Simulation summary

compound  space group  case  theory  remark  result
trigonal CaScCu2Ga2  P-3m1  -  r2SCAN meta-GGA  -  DOS near EF (about ±0.2 eV) 0.412 states/eV per atom
monoclinic Au4AgIn  C2/m  -  rev-vdW-DF2  -  DOS near EF (about ±0.2 eV) 0.319 states/eV per atom
Mg3ZnO4  Pm-3m  -3% uniaxial strain along [111]  r2SCAN meta-GGA  -  energy relative to the unstrained structure 8.985 meV per atom; uniaxial stress (tension positive) -9.936 GPa
triclinic ordered Zn0.5Cd0.5S0.25Se0.5Te0.25  P1  -  DFT-LDA  doubtful: it includes the strain energy of another functional's geometry  mixing energy relative to Zn4SSe2Te and Cd4SSe2Te in the I-4 structure 2.838 meV per atom
orthorhombic ordered Mg0.75Zn0.25S0.5Te0.5  Pmm2  -  DFT (PBEsol)  -  mean atomic volume 26.4 Å^3/atom
tetragonal Mg2IrPtCu4  I4/mmm  -  SevenNet-l3i5 (machine-learned potential)  -  c44 80.94 GPa; ν_VRH 0.317; longitudinal acoustic velocity (polycrystalline average) 4.558 km s⁻¹; transverse acoustic velocity vT in polycrystalline form 2.360 km s⁻¹; Debye temperature ΘD from the average sound velocity 325.9 K
FeCo2PtN  P4/mmm  -  r2SCAN meta-GGA  -  ΔEf -0.16 eV atom⁻¹
CuAu-I Ga0.5Al0.5As  -  (100) plane strained biaxially by -0.75%  r2SCAN meta-GGA  -  mean atomic volume 22.6 Å^3/atom
monoclinic SnHfSi2O8  C2/m  -  r2SCAN meta-GGA  without LO-TO splitting  maximum zone-center phonon frequency (no LO-TO splitting) 868 1/cm
trigonal Hf3S5Te  P3m1  -  optB88-vdW  -  mean atomic volume 23.3 Å^3/atom
trigonal Sn3Se4Te2  P3m1  -  rVV10  without LO-TO splitting  maximum zone-center phonon frequency (no LO-TO splitting) 205 1/cm
hexagonal LaAgAs  P-6m2  -  SevenNet-0 (machine-learned potential)  -  bulk modulus B 74 GPa
tetragonal Mn3FeNi2  P4/mmm  (110) plane strained biaxially by +3%  r2SCAN meta-GGA  -  computed energy gap 0.00 eV
Cu2ThSb2  P-3m1  -  HSE06 hybrid DFT  -  lowest Γ-point phonon frequency excluding acoustic modes (imaginary reported as negative) 63.24 1/cm
tetragonal BeCu2GeSe4  I-42m  -  BLYP  -  mean atomic volume 22.4 Å^3/atom
cubic LaAu4Pd  F-43m  -  HSE06 hybrid DFT  -  lowest Γ-point phonon frequency excluding acoustic modes (imaginary reported as negative) 39.67 1/cm